DFT-PBEsol predicts that orthorhombic GaIn3Ti2Ca (#42) has a D(E) averaged from about 0.4 eV below to about 0.4 eV above EF of 0.814 states/eV per atom, a Voigt–Reuss–Hill shear modulus of 45.54 GPa, a Hill-averaged Young's modulus of 114.6 GPa, a highest Gamma-point phonon wavenumber of the calculated cell of 239.8 cm^-1, a mixing energy relative to CaTi2Ga4 and CaTi2In4 in the I4/mmm structure of 16.64 meV per atom and a VRH Poisson's ratio of 0.259.
optPBE-vdW predicts that orthorhombic Pt2CoW (#63) has a D(E) averaged from about 0.4 eV below to about 0.4 eV above EF of 0.938 states/eV per atom, a spin polarization near the Fermi level of -17.46 % and a largest local magnetic moment (spin contribution) of 0.470 μB.
HISS predicts that a neutral Sn-on-Sb antisite in Pd2Sn4Sb (R-3m) (28-atom cell) has a D(E) averaged from about 0.4 eV below to about 0.4 eV above EF of 0.376 states/eV per atom.
LDA (VWN) gives monoclinic NiPdTaTe3 (#11) a D(E) averaged from about 0.4 eV below to about 0.4 eV above EF of 0.478 states/eV per atom.
DFT (r2SCAN) gives a neutral vacancy on the nickel sublattice in hexagonal Pb3NiY5 (#193) (36-atom simulation cell) a D(E) averaged from about 0.4 eV below to about 0.4 eV above EF of 0.636 states/eV per atom.
DFT (r2SCAN) gives a germanium-on-tin substitution in tetragonal Sn2Ru (#140) (with 25% germanium) a D(E) averaged from about 0.4 eV below to about 0.4 eV above EF of 0.596 states/eV per atom.
hybrid DFT (HSE06) predicts that monoclinic Hf14SrSi9 (#8) (near configuration) has a D(E) averaged from about 0.4 eV below to about 0.4 eV above EF of 0.390 states/eV per atom.
DFT (r2SCAN) gives Al substituting for Ga (next to 4 Co and 4 Fe) in FeCo3Ga4 (P4/mmm) (25% Al) (remark: doubtful: the cells may be in different spin or electronic states, so their differences needn't come from the stated change) a D(E) averaged from about 0.4 eV below to about 0.4 eV above EF of 0.469 states/eV per atom, a spin polarization near the Fermi level of -32.05 %, a net spin magnetic moment per cell of 1.116 μB and a largest local magnetic moment (spin contribution) of 2.002 μB.
DFT (r2SCAN) predicts that a lithium-on-copper substitution in cubic CuCo4Ta (#216) (1/4 substitution) has a D(E) averaged from about 0.4 eV below to about 0.4 eV above EF of 0.877 states/eV per atom, a spin polarization near the Fermi level of -48.72 %, a net spin magnetic moment per cell of 22.11 μB and a largest local magnetic moment (spin contribution) of 1.698 μB.
DFT-PBEsol gives a hafnium-on-tantalum substitution in tetragonal In2TaTi3 (#123) (1/4 substitution) a D(E) averaged from about 0.4 eV below to about 0.4 eV above EF of 0.966 states/eV per atom.
HSE12 predicts that neutral aluminum on the yttrium site in trigonal AlCuPdY3Mg3 (#143) (27-atom simulation cell) has a D(E) averaged from about 0.4 eV below to about 0.4 eV above EF of 0.492 states/eV per atom.
r²SCAN+rVV10 predicts that hexagonal Bi2GaZr3Hf3 (#189) has a D(E) averaged from about 0.4 eV below to about 0.4 eV above EF of 0.383 states/eV per atom.
DFT-PBEsol gives neutral vanadium on the manganese site in orthorhombic RuMnV6 (#38) (32-atom simulation cell) a D(E) averaged from about 0.4 eV below to about 0.4 eV above EF of 0.933 states/eV per atom.
r²SCAN+SOC predicts that monoclinic ScY2C (#15) has a D(E) averaged from about 0.4 eV below to about 0.4 eV above EF of 1.000 states/eV per atom and a mixing energy relative to Y3C and Sc3C in the Immm structure of 33.96 meV per atom.
DFT (LDA) gives a neutral vacancy on the aluminum sublattice in trigonal Sn2Al3CoLa3 (#157) (27-atom simulation cell) a D(E) averaged from about 0.4 eV below to about 0.4 eV above EF of 0.587 states/eV per atom.
DFT (LDA) predicts that an iodine-on-tellurium substitution (site 6 of 7) in trigonal TiZr3SeTe7 (#156) (1/21 substitution) has a D(E) averaged from about 0.4 eV below to about 0.4 eV above EF of 0.502 states/eV per atom.
OFR2 gives neutral indium on the tin site (site 2 of 3) in tetragonal Sn4Rh3InSr2 (#115) (30-atom simulation cell) a D(E) averaged from about 0.4 eV below to about 0.4 eV above EF of 0.610 states/eV per atom.
hybrid DFT (HSE06) predicts that a neutral vacancy on the indium sublattice in cubic InTi3 (#223) (32-atom simulation cell) has a D(E) averaged from about 0.4 eV below to about 0.4 eV above EF of 0.977 states/eV per atom.
r²SCAN+rVV10 gives a neutral vacancy on the oxygen sublattice (next to 1 Fe) in trigonal Fe2ScBa3O9 (#164) (30-atom simulation cell) a D(E) averaged from about 0.4 eV below to about 0.4 eV above EF of 0.056 states/eV per atom, a spin polarization near the Fermi level of 79.03 %, a net spin magnetic moment per cell of 16 μB and a largest local magnetic moment (spin contribution) of 3.634 μB.
mBEEF predicts that a neutral vacancy on the indium sublattice in cubic InLa7 (#225) (32-atom simulation cell) has a D(E) averaged from about 0.4 eV below to about 0.4 eV above EF of 1.359 states/eV per atom.
DFT (LDA) predicts that neutral tantalum on the copper site in orthorhombic CuTaGe (#62) (24-atom simulation cell) has a D(E) averaged from about 0.4 eV below to about 0.4 eV above EF of 0.385 states/eV per atom.
rVV10 predicts that rhombohedral Ti7C3N4 (#166) has a D(E) averaged from about 0.4 eV below to about 0.4 eV above EF of 0.339 states/eV per atom.
hybrid DFT (HSE06) gives tetragonal AlCo2RuC (#123) a D(E) averaged from about 0.4 eV below to about 0.4 eV above EF of 0.232 states/eV per atom, a spin polarization near the Fermi level of 26.82 % and a largest local magnetic moment (spin contribution) of 1.457 μB.
DFT (r2SCAN) predicts that ZrNi2Ge3 (I4/mmm) has a D(E) averaged from about 0.4 eV below to about 0.4 eV above EF of 0.386 states/eV per atom.